formula & symmetry & theory & result \\
\hline
Cs2Ag2Br5 & P4/mmm & r²SCAN+rVV10 & 5p orbital population per Cs atom (occupied states) 6.0; centroid of the occupied Cs 5p PDOS (E$_F$ = 0) -7.18 eV; 4d orbital population per Ag atom (occupied states) 9.7; centroid of the occupied Ag 4d PDOS (E$_F$ = 0) -3.16 eV; 4p orbital population per Br atom (occupied states) 5.6; centroid of the occupied Br 4p PDOS (E$_F$ = 0) -1.94 eV \\
Ba$_2$ScPt$_4$Ga$_3$ & P$\bar{4}$m2 & DFT-r2SCAN & 5p orbital population per Ba atom (occupied states) 5.9; centroid of the occupied Ba 5p PDOS (E$_F$ = 0) -13.42 eV; 3d orbital population per Sc atom (occupied states) 1.8; centroid of the occupied Sc 3d PDOS (E$_F$ = 0) -2.61 eV; 5d orbital population per Pt atom (occupied states) 9.1; centroid of the occupied Pt 5d PDOS (E$_F$ = 0) -3.46 eV \\
CoV3O8 & P1 & r²SCAN+U & 3d orbital population per Co atom (occupied states) 7.1; centre of gravity of the occupied Co 3d states with respect to the top of the valence band -3.75 eV; 3d orbital population per V atom (occupied states) 2.9; centre of gravity of the occupied V 3d states with respect to the top of the valence band -5.02 eV; 2p orbital population per O atom (occupied states) 4.8; centre of gravity of the occupied O 2p states with respect to the top of the valence band -4.37 eV \\
GaCrCl$_2$F & P4/mmm & r²SCAN+U & 3p orbital population per Cl atom (occupied states) 5.5; centre of gravity of the occupied Cl 3p states with respect to the top of the valence band -4.30 eV; 2p orbital population per F atom (occupied states) 5.7; centre of gravity of the occupied F 2p states with respect to the top of the valence band -6.33 eV \\
SrRhIrP$_2$ & P3$_2$21 & DFT-r2SCAN & 4d orbital population per Rh atom (occupied states) 8.3; centre of gravity of the occupied Rh 4d states with respect to the top of the valence band -3.22 eV; 5d orbital population per Ir atom (occupied states) 8.1; centre of gravity of the occupied Ir 5d states with respect to the top of the valence band -3.62 eV; 3p orbital population per P atom (occupied states) 3.7; centre of gravity of the occupied P 3p states with respect to the top of the valence band -4.54 eV \\
C$_{14}$H$_{14}$N$_8$S$_4$ & P2$_1$/c & r²SCAN+rVV10 & 2p orbital population per C atom (occupied states) 2.5; centre of gravity of the occupied C 2p states with respect to the top of the valence band -5.52 eV; 1s orbital population per H atom (occupied states) 0.6; centre of gravity of the occupied H 1s states with respect to the top of the valence band -7.14 eV; 2p orbital population per N atom (occupied states) 3.6; centre of gravity of the occupied N 2p states with respect to the top of the valence band -5.52 eV \\
BaPd$_4$Au$_8$ & I4/mmm & DFT-r2SCAN & 5p orbital population per Ba atom (occupied states) 6.0; centroid of the occupied Ba 5p PDOS (E$_F$ = 0) -13.01 eV; 4d orbital population per Pd atom (occupied states) 9.4; centroid of the occupied Pd 4d PDOS (E$_F$ = 0) -2.32 eV; 5d orbital population per Au atom (occupied states) 9.8; centroid of the occupied Au 5d PDOS (E$_F$ = 0) -3.95 eV \\
C$_{11}$H$_{12}$N$_4$O$_7$S & P1 & r²SCAN+rVV10 & 2p orbital population per N atom (occupied states) 2.6; centre of gravity of the occupied N 2p states with respect to the top of the valence band -6.38 eV; 3p orbital population per S atom (occupied states) 1.7; centre of gravity of the occupied S 3p states with respect to the top of the valence band -6.34 eV \\
Sc$_8$SiTe$_4$Se$_3$ & R$\bar{3}$m & DFT-r2SCAN & 3d orbital population per Sc atom (occupied states) 1.9; centroid of the occupied Sc 3d PDOS (E$_F$ = 0) -2.84 eV; 3p orbital population per Si atom (occupied states) 3.4; centroid of the occupied Si 3p PDOS (E$_F$ = 0) -2.46 eV; 5s orbital population per Te atom (occupied states) 1.7; centroid of the occupied Te 5s PDOS (E$_F$ = 0) -12.51 eV \\
TiTaSbO$_6$ & P$\bar{3}$1c & DFT-r2SCAN & 5p orbital population per Sb atom (occupied states) 1.2; centre of gravity of the occupied Sb 5p states with respect to the top of the valence band -6.04 eV; 2p orbital population per O atom (occupied states) 4.9; centre of gravity of the occupied O 2p states with respect to the top of the valence band -4.52 eV \\
HfTi$_6$Nb & Amm2 & DFT-r2SCAN & 5d orbital population per Hf atom (occupied states) 3.3; centroid of the occupied Hf 5d PDOS (E$_F$ = 0) -1.55 eV; 3d orbital population per Ti atom (occupied states) 2.9; centroid of the occupied Ti 3d PDOS (E$_F$ = 0) -1.25 eV; 4d orbital population per Nb atom (occupied states) 4.6; centroid of the occupied Nb 4d PDOS (E$_F$ = 0) -1.60 eV \\
Sc2Ni3CuSi4 & P-4m2 & DFT-r2SCAN & 3p orbital population per Si atom (occupied states) 3.2; centroid of the occupied Si 3p PDOS (E$_F$ = 0) -3.92 eV \\
Sr$_2$NiPt$_4$Sn$_3$ & P$\bar{4}$m2 & DFT-r2SCAN & 3d orbital population per Ni atom (occupied states) 8.8; centroid of the occupied Ni 3d PDOS (E$_F$ = 0) -1.62 eV; 5d orbital population per Pt atom (occupied states) 9.2; centroid of the occupied Pt 5d PDOS (E$_F$ = 0) -3.37 eV; 5s orbital population per Sn atom (occupied states) 1.5; centroid of the occupied Sn 5s PDOS (E$_F$ = 0) -7.89 eV \\
Ba$_2$Pd$_4$AuIn$_3$ & P$\bar{4}$m2 & DFT-r2SCAN & 5p orbital population per Ba atom (occupied states) 6.0; centroid of the occupied Ba 5p PDOS (E$_F$ = 0) -13.65 eV; 4d orbital population per Pd atom (occupied states) 9.5; centroid of the occupied Pd 4d PDOS (E$_F$ = 0) -2.80 eV; 5d orbital population per Au atom (occupied states) 9.8; centroid of the occupied Au 5d PDOS (E$_F$ = 0) -4.14 eV \\
Rb$_2$SrPuBr$_6$ & P2$_1$/c & r²SCAN+U & 4p orbital population per Br atom (occupied states) 5.6; centre of gravity of the occupied Br 4p states with respect to the top of the valence band -5.01 eV \\
Ca3Ni7Sn2 & R-3m & DFT-r2SCAN & 3d orbital population per Ni atom (occupied states) 9.0; centroid of the occupied Ni 3d PDOS (E$_F$ = 0) -1.68 eV; 5s orbital population per Sn atom (occupied states) 1.5; centroid of the occupied Sn 5s PDOS (E$_F$ = 0) -8.15 eV; 5p orbital population per Sn atom (occupied states) 3.2; centroid of the occupied Sn 5p PDOS (E$_F$ = 0) -3.86 eV \\
Zr3CuAl3Ge2 & P-62m & DFT-r2SCAN & 4d orbital population per Zr atom (occupied states) 3.3; centroid of the occupied Zr 4d PDOS (E$_F$ = 0) -2.56 eV; 3d orbital population per Cu atom (occupied states) 9.7; centroid of the occupied Cu 3d PDOS (E$_F$ = 0) -4.49 eV; 3p orbital population per Al atom (occupied states) 2.2; centroid of the occupied Al 3p PDOS (E$_F$ = 0) -4.12 eV \\
ZrNb$_3$Sn$_2$C$_2$ & P3m1 & DFT-r2SCAN & 5p orbital population per Sn atom (occupied states) 2.7; centroid of the occupied Sn 5p PDOS (E$_F$ = 0) -3.52 eV; 2p orbital population per C atom (occupied states) 3.2; centroid of the occupied C 2p PDOS (E$_F$ = 0) -4.39 eV \\
ScZr2Ru3 & P-3m1 & DFT-r2SCAN & 3d orbital population per Sc atom (occupied states) 1.8; centroid of the occupied Sc 3d PDOS (E$_F$ = 0) -2.10 eV; 4d orbital population per Zr atom (occupied states) 2.9; centroid of the occupied Zr 4d PDOS (E$_F$ = 0) -2.54 eV; 4d orbital population per Ru atom (occupied states) 7.4; centroid of the occupied Ru 4d PDOS (E$_F$ = 0) -2.24 eV \\
Ru$_2$ZrAl & Fm$\bar{3}$m & DFT-r2SCAN & 4d orbital population per Ru atom (occupied states) 7.5; centroid of the occupied Ru 4d PDOS (E$_F$ = 0) -1.98 eV; 4d orbital population per Zr atom (occupied states) 2.9; centroid of the occupied Zr 4d PDOS (E$_F$ = 0) -2.50 eV; 3p orbital population per Al atom (occupied states) 2.1; centroid of the occupied Al 3p PDOS (E$_F$ = 0) -2.99 eV \\
Mg$_5$Rh$_2$ & R$\bar{3}$m & DFT-r2SCAN & 4d orbital population per Rh atom (occupied states) 9.0; centroid of the occupied Rh 4d PDOS (E$_F$ = 0) -2.10 eV \\
CsScSnF$_6$ & P3 & DFT-r2SCAN & 5p orbital population per Sn atom (occupied states) 0.8; centre of gravity of the occupied Sn 5p states with respect to the top of the valence band -3.29 eV; 2p orbital population per F atom (occupied states) 5.6; centre of gravity of the occupied F 2p states with respect to the top of the valence band -3.16 eV \\
ScCrTaO6 & P42nm & r²SCAN+U & 3d orbital population per Sc atom (occupied states) 1.1; centre of gravity of the occupied Sc 3d states with respect to the top of the valence band -3.34 eV; 3d orbital population per Cr atom (occupied states) 3.9; centre of gravity of the occupied Cr 3d states with respect to the top of the valence band -3.08 eV; 5d orbital population per Ta atom (occupied states) 2.3; centre of gravity of the occupied Ta 5d states with respect to the top of the valence band -4.25 eV \\
NiFe(PO$_4$)$_2$ & P2$_1$/m & r²SCAN+U & 3d orbital population per Ni atom (occupied states) 8.0; centre of gravity of the occupied Ni 3d states with respect to the top of the valence band -3.24 eV; 3d orbital population per Fe atom (occupied states) 5.6; centre of gravity of the occupied Fe 3d states with respect to the top of the valence band -5.79 eV; 3p orbital population per P atom (occupied states) 1.0; centre of gravity of the occupied P 3p states with respect to the top of the valence band -5.19 eV \\
Y3SbS2 & P-3m1 & DFT-r2SCAN & 4d orbital population per Y atom (occupied states) 2.1; 5s orbital population per Sb atom (occupied states) 1.5; centroid of the occupied Sb 5s PDOS (E$_F$ = 0) -9.81 eV; 5p orbital population per Sb atom (occupied states) 3.9; centroid of the occupied Sb 5p PDOS (E$_F$ = 0) -2.86 eV; 3p orbital population per S atom (occupied states) 4.7 \\
C$_{12}$H$_2$AgCl$_2$N$_4$ & P2/c & r²SCAN+rVV10 & 4d orbital population per Ag atom (occupied states) 9.8; centroid of the occupied Ag 4d PDOS (E$_F$ = 0) -2.22 eV; 2p orbital population per C atom (occupied states) 2.5; centroid of the occupied C 2p PDOS (E$_F$ = 0) -6.09 eV; 2p orbital population per N atom (occupied states) 3.6; centroid of the occupied N 2p PDOS (E$_F$ = 0) -4.88 eV \\
Y$_3$Rh$_2$Al$_9$ & Immm & DFT-r2SCAN & 4d orbital population per Y atom (occupied states) 2.2; centroid of the occupied Y 4d PDOS (E$_F$ = 0) -2.28 eV; 4d orbital population per Rh atom (occupied states) 8.4; centroid of the occupied Rh 4d PDOS (E$_F$ = 0) -2.83 eV; 3p orbital population per Al atom (occupied states) 2.2; centroid of the occupied Al 3p PDOS (E$_F$ = 0) -3.15 eV \\
InTe$_2$Se & P2$_1$/m & r²SCAN+rVV10 & 5s orbital population per In atom (occupied states) 1.2; centroid of the occupied In 5s PDOS (E$_F$ = 0) -5.94 eV; 5p orbital population per In atom (occupied states) 1.6; 5s orbital population per Te atom (occupied states) 1.9; centroid of the occupied Te 5s PDOS (E$_F$ = 0) -11.46 eV; 5p orbital population per Te atom (occupied states) 4.0 \\
C5H9NO2 & P212121 & r²SCAN+rVV10 & 2p orbital population per N atom (occupied states) 4.2; centre of gravity of the occupied N 2p states with respect to the top of the valence band -5.20 eV \\
Bi$_3$MnO$_6$ & Cmc2$_1$ & r²SCAN+U & 2p orbital population per O atom (occupied states) 5.0; centre of gravity of the occupied O 2p states with respect to the top of the valence band -3.07 eV \\
LaEuH$_5$ & I4$_1$md & DFT-r2SCAN & 4f orbital population per Eu atom (occupied states) 6.8; centroid of the occupied Eu 4f PDOS (E$_F$ = 0) -0.24 eV; 1s orbital population per H atom (occupied states) 1.1; centroid of the occupied H 1s PDOS (E$_F$ = 0) -3.96 eV \\
Zr$_3$NiIr$_2$InGa$_2$ & Amm2 & DFT-r2SCAN & 4d orbital population per Zr atom (occupied states) 3.0; centroid of the occupied Zr 4d PDOS (E$_F$ = 0) -2.66 eV; 3d orbital population per Ni atom (occupied states) 8.9; centroid of the occupied Ni 3d PDOS (E$_F$ = 0) -1.99 eV; 5d orbital population per Ir atom (occupied states) 8.0; centroid of the occupied Ir 5d PDOS (E$_F$ = 0) -3.13 eV \\